Computed values

We ran hybrid DFT (HSE06) on InGeP (P3m1, trigonal) (under biaxial strain of +1.5% in the (0001) plane) and found that its calculated smallest direct gap is 0.557 eV, its energy relative to the unstrained cell is 5.425 meV/atom and its mean in-plane stress, positive in tension is 2.164 GPa.

We ran DFT (r2SCAN) on hedenbergite (CaFeSi2O6) (ferromagnetic) and found that its net magnetic moment is 0.40 μB/atom.

We ran DFT (PBEsol) on Cu2ZnGa2S5 (Cm, monoclinic) (under biaxial strain of +2.4% in the (010) plane) and found that its hole mass (harmonic mean over directions) is 0.713 m_e, its energy relative to the unstrained cell is 9.814 meV/atom and its mean in-plane stress, positive in tension is 3.591 GPa.

When C10H14N4O3 (P-1, triclinic) is calculated with HSE06+D3(BJ), the calculated smallest direct gap is 3.767 eV.